DFT results

r²SCAN predicts that PuNi3-type YNi3 has an absorptive part of the interband relative permittivity at 3 eV of 12 and an absorptive part of the interband relative permittivity at 5 eV of 7.0.

r²SCAN predicts that LiBaAlF6 (P21/c, #14) has a formation energy per atom of -3.88 eV/atom.

r²SCAN+rVV10 shifted to the HSE06 gap predicts that Rb3LiCu2Cl8 (C2/m, #12) has a long-wavelength index of refraction of 1.76, an optical dielectric constant of 3.11, a refractive index n (λ = 589 nm) of 2.05, a static electronic birefringence of 0.099, a Δn at 589 nm of 0.594 and a threshold energy for direct absorption of 1 per micrometer of 2.21 eV.

r²SCAN gives RbCd3V3O11 (P21/c, #14) a 4p-projected electron count per Rb site in the occupied bands of 6.0, a normalized first moment of the occupied Rb 4p projected density of states about the VBM of -8.21 eV, a 4d-projected electron count per Cd site in the occupied bands of 9.9, a normalized first moment of the occupied Cd 4d projected density of states about the VBM of -6.11 eV, a 3d-projected electron count per V site in the occupied bands of 3.0 and a normalized first moment of the occupied V 3d projected density of states about the VBM of -2.95 eV.